Calculated properties

| Compound | Case | Theory | Remark | Lower limit of log10 of the uptake rate on TiN(100) over that on Si3N4 (150 °C) | Lower limit of log10 of the uptake rate on TiN(100) over that on Si3N4 (250 °C) | Lower limit of log10 of the uptake rate on TiN(100) over that on Si3N4 (350 °C) | Upper limit of log10 of the uptake rate on TiN(100) over that on Si3N4 (150 °C) | Upper limit of log10 of the uptake rate on TiN(100) over that on Si3N4 (250 °C) | Upper limit of log10 of the uptake rate on TiN(100) over that on Si3N4 (350 °C) |
|---|---|---|---|---|---|---|---|---|---|
| bare TiN(100) versus amorphous Si3N4 with 4.3 NH2 and 4.3 NH per nm² | initial uptake of bis(cyclopentadienyl)ruthenium after the inhibitor acetylacetone (enol) (100 Pa; a layer with a one-molecule gap in each cell wherever it stays), precursor at 10 Pa | transition-state theory on rev-vdW-DF2//r2SCAN+rVV10 (no better than guessing on published processes) | this method missed its lab check on sticking probabilities; first steps on ideal surfaces, not a film's selectivity; one patch of a glass that a learned potential made; the limits are for a further step that takes 1 s or no time; the slab has a lower form; this approach missed its lab check on selectivity; uptake on TiN(100) may be too low | -10.8 | -10.9 | -11.0 | -2.5 | -1.9 | -1.4 |